First-principles data

diamond cubic Si in Fd-3m, vacancy of Si next to interstitial Li, net spin 2 μB at charge +1 and 3 μB at charge 0 by HSE (remark: the spin is unsure; other motions may carry the capture; one vibration describes it poorly; such barriers missed their lab check, and real ones can be far lower) => activation barrier for capture of an electron at charge +1, Marcus model 0.86 eV
quartz (silicon(IV) oxide) in P3_221, #154, Zn_Si center, total magnetic moment 1 μB for q = -1 and 0 μB for q = -2 by r²SCAN (remark: such barriers missed their lab check, and real ones can be far lower) => non-radiative hole-capture barrier by Marcus theory, starting from charge state -2 1.25 eV
monoclinic hafnium dioxide, Au_Hf center, total magnetic moment 1 μB for q = -2 and 0 μB for q = -3 by HISS (remark: it has rearranged away from the named sites; the carrier changes its orbital on the way; one vibration describes it poorly; the host also self-traps holes; such barriers missed their lab check, and real ones can be far lower) => non-radiative hole-capture barrier by Marcus theory, starting from charge state -3 0.64 eV
Si2N2O (disilicon dinitride oxide) in Cmc2_1, #36, V_N center, total magnetic moment 0 μB for q = +3 and 1 μB for q = +2 by DD-r2SCAN (remark: the same atoms are lower as another defect; one charge is never the lowest (negative U); one vibration describes it poorly; such barriers missed their lab check, and real ones can be far lower) => activation barrier for capture of an electron at charge +3, Marcus model 1.49 eV, height of the crossing point above the initial-state minimum in the configuration coordinate diagram, hole capture at q = +2 0.07 eV, non-radiative hole-capture barrier by Marcus theory, starting from charge state +2 0.09 eV
beta-Si3N4 in P63/m, vacancy of N, on the N site with 3 Si neighbours at a mean 1.73 Å, net spin 0 μB at charge +3 and 1 μB at charge +2 by HSE (remark: one charge is never the lowest (negative U); such barriers missed their lab check, and real ones can be far lower) => activation barrier for capture of an electron at charge +3, Marcus model 1.02 eV, height of the crossing point above the initial-state minimum in the configuration coordinate diagram, hole capture at q = +2 0.09 eV, non-radiative hole-capture barrier by Marcus theory, starting from charge state +2 0.09 eV
Ge (germanium), H_i center, total magnetic moment 0 μB for q = +1 and 1 μB for q = 0 by HISS (remark: one charge is never the lowest (negative U); such barriers missed their lab check, and real ones can be far lower) => activation barrier for capture of an electron at charge +1, Marcus model 0.06 eV
4H-carborundum, Rh_i center, N↑ − N↓ equivalent to 2 μB at q = +1 and 1 μB at q = 0, higher-lying local minimum at q = 0 by DD-r2SCAN (remark: the spin is unsure; the carrier changes its orbital on the way; one vibration describes it poorly; such barriers missed their lab check, and real ones can be far lower) => activation barrier for capture of an electron at charge +1, Marcus model 0.17 eV
c-indium sesquioxide, vanadium-for-In substitution, indium site having 6 oxygen neighbours, mean distance 2.19 Å, excess of spin-up over spin-down worth 0 μB at charge +2 and 1 μB at charge +1 by r²SCAN (remark: the host also self-traps holes; from an extrapolated curve; such barriers missed their lab check, and real ones can be far lower) => non-radiative hole-capture barrier by Marcus theory, starting from charge state +1 0.06 eV
zinc-blende SiGe in F-43m, vacancy of Si next to interstitial F, an ordered alloy, net spin 1 μB at charge 0 and 2 μB at charge -1 by DD-r2SCAN (remark: the same atoms are lower as another defect; the spin is unsure; the carrier changes its orbital on the way; such barriers missed their lab check, and real ones can be far lower) => activation barrier for capture of an electron at charge 0, Marcus model 0.42 eV, non-radiative hole-capture barrier by Marcus theory, starting from charge state -1 0.45 eV
zinc-blende boron monoarsenide, V_B center, total magnetic moment 2 μB for q = -1 and 1 μB for q = -2 by HSE (remark: the spin is unsure; the carrier changes its orbital on the way; such barriers missed their lab check, and real ones can be far lower) => activation barrier for capture of an electron at charge -1, Marcus model 0.57 eV, non-radiative hole-capture barrier by Marcus theory, starting from charge state -2 1.98 eV
monoclinic gallia, V_O–V_O center, at O sites with 3 Ga neighbors (average 1.87 Å) and 3 Ga neighbors (average 1.87 Å), spin moment 1 μB in the +1 charge state and 0 μB in the 0 charge state, with the +1 charge state in a metastable structure by DD-r2SCAN (remark: one charge is never the lowest (negative U); the host also self-traps holes; such barriers missed their lab check, and real ones can be far lower) => non-radiative hole-capture barrier by Marcus theory, starting from charge state 0 0.29 eV
InGaZnO4 in P2/m, interstitial N, with its cations ordered, net spin 1 μB at charge +2 and 2 μB at charge +1, in a metastable form at charge +2 by HISS (remark: one charge is never the lowest (negative U); the carrier changes its orbital on the way; such barriers missed their lab check, and real ones can be far lower) => non-radiative hole-capture barrier by Marcus theory, starting from charge state +1 0.08 eV
alpha-aluminium oxide, Rh_Al center, total magnetic moment 2 μB for q = +2 and 1 μB for q = +1 by r²SCAN (remark: from an extrapolated curve; such barriers missed their lab check, and real ones can be far lower) => non-radiative hole-capture barrier by Marcus theory, starting from charge state +1 0.18 eV
GaN (gallium mononitride), W_i center, N↑ − N↓ equivalent to 2 μB at q = +2 and 1 μB at q = +1, higher-lying local minimum at q = +2 by HSE (remark: other motions may carry the capture; the carrier changes its orbital on the way; such barriers missed their lab check, and real ones can be far lower) => non-radiative hole-capture barrier by Marcus theory, starting from charge state +1 0.40 eV
AlN (aluminium nitride), V_Al–Y_Al center, N↑ − N↓ equivalent to 2 μB at q = -1 and 1 μB at q = -2, higher-lying local minimum at q = -1 by DD-r2SCAN (remark: the carrier changes its orbital on the way; such barriers missed their lab check, and real ones can be far lower) => non-radiative hole-capture barrier by Marcus theory, starting from charge state -2 1.10 eV
monoclinic zirconium oxide in P2_1/c, #14, Rh_Zr center, N↑ − N↓ equivalent to 1 μB at q = -4 and 0 μB at q = -5, higher-lying local minimum at q = -4 by r²SCAN (remark: one charge is never the lowest (negative U); it has rearranged away from the named sites; a lower electronic state was found; one vibration describes it poorly; the carrier changes its orbital on the way; the host also self-traps holes; such barriers missed their lab check, and real ones can be far lower) => non-radiative hole-capture barrier by Marcus theory, starting from charge state -5 1.15 eV
ordered Hf0.5Zr0.5O2 in Pc, #7, Mg_Hf center, total magnetic moment 0 μB for q = 0 and 1 μB for q = -1 by HSE (remark: the same atoms are lower as another defect; one charge is never the lowest (negative U); one vibration describes it poorly; the host also self-traps holes; from an extrapolated curve; such barriers missed their lab check, and real ones can be far lower) => non-radiative hole-capture barrier by Marcus theory, starting from charge state -1 0.25 eV